DFT results

HSE06 gives ordered Hg0.25Cd0.75Se0.5Te0.5 in #38 (in the PbCd3Se2Te2 lattice) a calculated smallest direct gap of 0.759 eV.

HSE06 gives Si2Ge3C in #44 (biaxially strained by -0.5% in the (001) plane) (remark: doubtful) a calculated smallest direct gap of 0.652 eV.

vdW-DF-cx gives Cs2SrPb2Se4 in #12 (biaxially strained by -0.5% in the (001) plane) a calculated smallest direct gap of 1.137 eV.

PBEsol gives ordered Sc0.5Al0.5N in #59 (ε = +3% along [100], all other strain components zero) a calculated smallest direct gap of 0.902 eV.